DFT results

NaKSe(100) in No. 62, thickness t = 8.1 Å by MACE-MPA-0 (machine-learned potential) -> surface formation energy 0.41 J m-2
alpha-WO₃ in No. 129, Ta replacing W (TaW), 25% Ta-doped by rev-vdW-DF2 -> calculated largest energy gap near the Fermi level 1.172 eV, calculated energy gap between occupied and unoccupied states 0.000 eV [measured: undoped WO3 (P21/c): band gap = 2.68 eV (bulk)]